{"compound": "gas-phase reaction Ga(iBu)Cl2 → GaCl2 + iBu", "method": "a collision-limit estimate on ωB97M(2)//PBE0-D3(BJ)", "remark": "not checked against measurements", "upper-bound log10 k(p→∞) at 200 °C, with k in s⁻¹": -14.4, "upper-bound log10 k(p→∞) at 300 °C, with k in s⁻¹": -8.4, "upper-bound log10 k(p→∞) at 400 °C, with k in s⁻¹": -4.1}
{"compound": "Al(CH3CH(CH2)CH3)Cl2 adsorbed at the Al/Rh-terminated (110) face of RhAl", "method": "detailed balance with unit sticking on r²SCAN+rVV10//rev-vdW-DF2", "remark": "the same calculation in rev-vdW-DF2 missed its lab check on binding energies", "log10(k_des/s⁻¹) at 200 °C": -5.5, "log10(k_des/s⁻¹) at 300 °C": -1.5, "log10(k_des/s⁻¹) at 400 °C": 1.4}
{"compound": "gaseous ScF", "system": "name: scandium monofluoride", "method": "r²SCAN-D4//ωB97X-D3(BJ)", "adiabatic IE [eV]": 6.48}
{"compound": "1,3-dimethylimidazol-2-ylidene adsorbed on TiN(111), with a full layer of O in the places of the next N, and H on one O in three", "system": "coverage 1.08 per nm², intact", "method": "vdW-DF2", "remark": "not checked against measurements; the search probably missed a loosely bound state; an idealized termination; at best metastable, as a reacted form is lower in r2SCAN+rVV10; a bond of the surface opens", "adsorption energy, defined as E(adsorbate/surface) − E(surface) − E(free adsorbate) [eV]": 1.40}
{"compound": "reaction Rh(acac)(CO)2(g) + 6 HCOOH(g) → Rh(s) + 13 CO(g) + 13/2 H2(g) + 3 H2O(g)", "system": "acac: acetylacetonate", "method": "RPBE//rev-vdW-DF2", "remark": "this method missed its lab check, putting depositions too far uphill", "ΔE_rxn (electronic) [eV]": 12.12, "free energy change of the reaction at 200 °C, 1 bar of each gas [eV]": -0.41, "free energy change of the reaction at 300 °C, 1 bar of each gas [eV]": -2.59, "free energy change of the reaction at 400 °C, 1 bar of each gas [eV]": -4.77}
{"compound": "clean silicon (100) surface with p(2×2) ordering of buckled dimers", "system": "reaction GeCl4 → GeCl3* + Cl*, 1.18 nm² cell", "method": "rev-vdW-DF2//r²SCAN+rVV10", "remark": "r2SCAN+rVV10 missed its lab check on barriers; a lower path may exist", "transition-state energy relative to the separated reactants [eV]": -0.38}
{"compound": "aqueous conversion of [Fe(C3H5NO2S)(H2O)3]⁺ (octahedral, sextet, ligand bound by 1 amine N, 1 carboxyl O and 1 thiol S) to [Fe(C3H5NO2S)(H2O)4]⁺ (octahedral, sextet, ligand bound by 1 carboxyl O and 1 thiol S)", "system": "balanced by liquid water; ligand, in any protonation state: L-cysteinate", "method": "PBE0-D3(BJ)/SMD//B3LYP-D4 with no outer waters", "remark": "not checked against measurements; a ligand is largely a radical, so the oxidation state is only formal", "ΔG° at 25 °C [kJ mol⁻¹]": 23.5}
{"compound": "gas-phase dissociation CF2=CFCH=CH2 → CH2CHCFCF + F", "system": "parent molecule: 1,1,2-trifluoro-1,3-butadiene", "method": "r²SCAN-D4//ωB97X-D3(BJ)", "remark": "not checked against measurements", "ΔE_diss(0 K) [eV]": 5.37}
{"compound": "Al2Cu", "space_group": "I4/mcm, no. 140", "system": "In incorporated on the Cu sublattice (In_Cu)", "method": "PBEsol on r²SCAN geometries", "remark": "not checked against measurements", "E_sol(In), μ_In = E_bulk(In), μ_Cu = E_bulk(Cu) [eV]": 1.90}
{"compound": "cubic BP", "system": "N incorporated on the P sublattice (N_P), neutral, 1e20 defects/cm³", "method": "r²SCAN + T-matrix and Boltzmann transport", "remark": "this method missed its lab check", "average defect scattering rate of 1.5 THz phonons from mass contrast alone [ns⁻¹]": 0.010, "average defect scattering rate of 2 THz phonons from mass contrast alone [ns⁻¹]": 0.032, "average defect scattering rate of 3 THz phonons from mass contrast alone [ns⁻¹]": 0.16, "average defect scattering rate of 4 THz phonons from mass contrast alone [ns⁻¹]": 0.52, "average defect scattering rate of 6 THz phonons from mass contrast alone [ns⁻¹]": 3.0, "average defect scattering rate of 8 THz phonons from mass contrast alone [ns⁻¹]": 14}
{"compound": "the reaction CH3CH2C* → CH3CHC* + H* on Al/Sc-terminated Al3Sc(111)", "method": "RPBE//rev-vdW-DF2", "forward barrier Ea,fwd, referenced to the adsorbed reactant [eV]": 0.55}
{"compound": "In-Zn-O in the amorphous phase (In:Zn at. ratio 1:1)", "system": "O atom (bonded to 3 In and 1 Zn at 1.95 to 2.28 Å), defect-free, quenched sample 2", "method": "HSE06 on r²SCAN geometries", "remark": "such values missed their lab check; a learned potential made the glass", "¹⁷O quadrupolar coupling constant C_Q [MHz]": -2.17}